LDA run on MoAsBr (R3m), at 1 GPa finished: computed band gap = 0.35 eV
r2SCAN run on SnGe13 (Cm), -2% biaxial strain in the (010) plane finished: computed band gap = 0.00 eV